Computed values

With LDA, we obtain for Ge1 P1 W2 in P4mm, no. 99 a lowest Γ-point phonon frequency excluding acoustic modes (imaginary reported as negative) of 142.5 cm-1. With LDA, we obtain for Zn2Ga2O5 in R3m (+3% biaxial strain in the (10-10) plane, other dimensions held) a calculated minimum direct band gap of 0.824 eV. With r2SCAN, we obtain for ZrAgGe2 in P4/nmm (remark: doubtful) a mean density of states in a window of roughly ±0.2 eV centred on E_F of 0.435 states/eV per atom. With r2SCAN, we obtain for Hg1 S1 Te3 Zn3 in P3m1, no. 156 (+2.4% biaxial strain in the (10-10) plane, other dimensions held) (remark: without LO-TO splitting) a maximum zone-center phonon frequency (no LO-TO splitting) of 286 cm-1. Calculations on BaCa3Ir2Ag2N2 in Fmmm with LAK (remark: doubtful: it includes the strain energy of another functional's geometry) yield a ΔH_f of -0.54 eV atom⁻¹. With LDA, we obtain for intermetallic MgMoRh2 in P4/mmm, no. 123 a mean density of states in a window of roughly ±0.2 eV centred on E_F of 0.680 states/eV per atom. Calculations on hafnium zirconium nickel sulfide (HfZrNiS4) in Cm, no. 8 (+1% biaxial strain in the (001) plane) with r2SCAN yield an a-axis lattice constant of 13.31 angstrom, a unit cell dimension b of 3.710 angstrom, a unit-cell parameter c of 6.267 angstrom, a ρ of 5.581 g/cm3, a mean nearest-neighbour (NN) spacing of 2.360 angstrom and a minimum first-shell distance around Hf of 2.497 angstrom. With mBJ, we obtain for Li2LuAlO4 in I-42m (remark: doubtful) a hole eff. mass (directional harmonic avg.) of 1.748 mₑ. With AM05, we obtain for intermetallic TiNbMoCu in F-43m, no. 216 (+1% biaxial strain in the (001) plane, other dimensions held) a mean density of states in a window of roughly ±0.2 eV centred on E_F of 1.006 states/eV per atom, an avg. Fermi velocity v_F of 3.361 10⁵ m/s, a strain-induced change in total energy of 3.230 meV/atom and a mean in-plane stress σ_∥ (positive = tensile) of 3.740 GPa. Calculations on tin silicide (SnSi5) in Imm2, no. 44 with r2SCAN yield a hole eff. mass (directional harmonic avg.) of 0.197 mₑ, a Hill-averaged shear modulus G_H of 58.55 GPa, a VRH-averaged elastic modulus E of 142.7 GPa, a ν (Hill average) of 0.219 and a Vickers hardness (empirical model) of 8.841 GPa. Calculations on MgZnHgCl6 in Cm with r²SCAN+rVV10 (remark: doubtful: it includes the strain energy of another functional's geometry) yield a ΔH_f of -1.44 eV atom⁻¹. Calculations on Sr4As2ClBr in P2/m (+2% biaxial strain in the (100) plane, other dimensions held) with HISS yield a calculated minimum direct band gap of 2.230 eV.